Simulation summary

1. IrSi in Pnma, Zn migration by the interstitial mechanism, axes b < a < c: PBEsol on r²SCAN geometries (remark: not checked against measurements) diffusion barrier along [010] 0.27 eV, migration barrier within the (100) plane 0.87 eV, migration barrier in all three dimensions 1.17 eV, highest saddle-point energy along the Zn diffusion path relative to bulk Zn 2.47 eV
2. TiRu in No. 221, Sc diffusion via vacancies, initial configuration Sc on Ru site plus V(Ru), ground-state pair has Sc shifted to the Ti site: RPBE on r²SCAN geometries (remark: not checked against measurements; a structure wasn't relaxed in its final electronic state; an upper bound; activation energies built on it missed their lab check) migration barrier in all three dimensions 4.12 eV, E_saddle,max (solute hops) − E_min (solute–vacancy pair) 2.66 eV
3. Ti in P63/mmc, Ir migration by the vacancy mechanism, on Ti's site, paired with a vacancy of Ti: optB86b-vdW on r²SCAN geometries (remark: not checked against measurements; a lower path may be missing) migration barrier within the (001) plane 0.90 eV, E_saddle,max (solute hops) − E_min (solute–vacancy pair) 0.91 eV
4. tantalum(III) nitride in No. 187, interstitial Be diffusion: optB86b-vdW on r²SCAN geometries (remark: not checked against measurements) migration barrier within the (001) plane 4.21 eV, upper bound on the 3D migration barrier 5.43 eV, highest saddle-point energy along the Be diffusion path relative to bulk Be 7.28 eV
5. hafnium diboride in No. 191, interstitial Ag diffusion: DFT (r2SCAN) (remark: not checked against measurements; a lower path may be missing) migration barrier within the (001) plane 3.99 eV, upper bound on the 3D migration barrier 4.26 eV, diffusion barrier between interstitial sites, excluding paths that rest on a host atom's site 0.19 eV
6. molybdenum mononitride in No. 62, Mg diffusion via vacancies, on the Mo site, paired with a V_Mo, axes b < c < a: RPBE on r²SCAN geometries (remark: not checked against measurements; the perfect host can distort, which makes this less sure; a structure wasn't relaxed in its final electronic state; activation energies built on it missed their lab check) diffusion barrier along [010] 2.87 eV, in-plane (100) migration barrier, upper bound 2.95 eV, upper bound on the 3D migration barrier 3.40 eV, E_saddle,max (solute hops) − E_min (solute–vacancy pair) 1.48 eV
7. diffusion of the pair of substitutional W and a vacancy on Al sites along the Σ5 (310)[001] symmetric tilt grain boundary in CsCl-type RhAl: DFT (r2SCAN) (remark: not checked against measurements; not relaxed in its magnetic state) diffusion barrier along [001] 1.83 eV, lowest activation energy for migration along the boundary minus that in the bulk -1.91 eV, migration barrier in the easiest direction minus the bulk's, plus the segregation energy -3.21 eV
8. Al3Ni2 in No. 164, Bi diffusion via vacancies, on the Al sublattice, in a pair with one Al vacancy: PBEsol on r²SCAN geometries (remark: not checked against measurements; an upper bound; activation energies built on it missed their lab check) migration barrier within the (001) plane 1.77 eV, upper bound on the 3D migration barrier 2.41 eV, E_saddle,max (solute hops) − E_min (solute–vacancy pair) 0.93 eV
9. tungsten silicide in No. 139, Os diffusion via vacancies, on the W sublattice, in a pair with one W vacancy: RPBE on r²SCAN geometries (remark: not checked against measurements; an upper bound; activation energies built on it missed their lab check) migration barrier within the (001) plane 6.44 eV, upper bound on the 3D migration barrier 8.21 eV, E_saddle,max (solute hops) − E_min (solute–vacancy pair) 5.18 eV
10. diffusion of the pair of substitutional Cl and a vacancy on Co sites along the coincidence interface of Si-terminated CoSi2(111) with β-Si3N4(0001), 4:1 coincidence cell, rotation angle 0°, Si3N4 strained by -1.2% and -1.2%: DFT-PBEsol (remark: the same calculation in r2SCAN missed its lab check; an idealized interface; depends on the coverage, as the cell is narrow) diffusion barrier along [-101] 2.55 eV, diffusion barrier along [1-21] 2.55 eV
11. Ni adatom on Ni/Si-terminated δ-Ni2Si(101), unreconstructed, termination with the lowest surface energy: DFT-PBEsol (remark: the same calculation in r2SCAN missed its lab check on pure metals' adatoms; a lower path may exist; uses lower magnetic states in which it wasn't relaxed) migration barrier perpendicular to [010] 1.51 eV, diffusion activation energy Q = E_f + E_m across [010], stoichiometric crystal at 300 °C 2.16 eV
12. nickel in No. 225, Ta–vacancy pair moving on the Ni sublattice, path: the lowest for long-range travel: RPBE diffusion energy barrier 0.99 eV
13. W in Pm-3n, Ta migration by the vacancy mechanism, on W's site, paired with a vacancy of W: RPBE on r²SCAN geometries (remark: not checked against measurements) diffusion barrier along [100] 3.06 eV, upper bound on the 3D migration barrier 3.16 eV, E_saddle,max (solute hops) − E_min (solute–vacancy pair) 1.08 eV, E_b(solute–vacancy), with E_b > 0 for attraction 0.13 eV
14. niobium disilicide in No. 180, Y diffusion via vacancies, on the Nb sublattice, in a pair with one Nb vacancy: DFT (r2SCAN) (remark: not checked against measurements; an upper bound; activation energies built on it missed their lab check) diffusion barrier along [001] 4.74 eV, upper bound on the 3D migration barrier 4.98 eV, E_saddle,max (solute hops) − E_min (solute–vacancy pair) 3.90 eV
15. tantalum disilicide in No. 180, In diffusion via vacancies, on the Si sublattice, in a pair with one Si vacancy: PBEsol on r²SCAN geometries (remark: not checked against measurements; activation energies built on it missed their lab check) migration barrier within the (001) plane 0.98 eV, upper bound on the 3D migration barrier 1.02 eV, E_saddle,max (solute hops) − E_min (solute–vacancy pair) 0.72 eV
16. AlIr in No. 221, Ta diffusion via vacancies, on the Al sublattice, in a pair with one Al vacancy: optB86b-vdW on r²SCAN geometries (remark: not checked against measurements; activation energies built on it missed their lab check) migration barrier in all three dimensions 3.70 eV, E_saddle,max (solute hops) − E_min (solute–vacancy pair) 3.70 eV